Simulation summary

[LAK] O vacancy in a TiN(111)/monoclinic HfO2(001)/TiN(111) stack, interface 1, m-HfO2 side, 4.5 Å from the electrode's surface plane, site bonded to 3 Hf, 6.3×10¹³ /cm² (remark: one site in one model; not checked against measurements): formation energy at the electrode's Fermi level (against O2 molecules) = 6.69 eV, scavenging energy to move this site's O into the electrode (negative if favourable) (on an inner site of the electrode's N, which is pushed towards the interface or into it) = 6.81 eV, scavenging energy to move this site's O into the electrode (negative if favourable) (in a vacancy of N that the electrode already has) = 1.99 eV, energy to move this site's O to the nearer interface (negative if favourable) = 1.53 eV
[HSE06 hybrid DFT] interstitial F in a stack of monoclinic ZrO2(010) between TiN(001) electrodes with 5.5 more O per nm², 2.1 Å from the electrode's outer plane at interface 1, 9.2×10¹³ per cm² (remark: one site in one model; includes a wider rearrangement of the stack; not checked against measurements): formation energy at the electrode's Fermi level (against F2 molecules) = -2.89 eV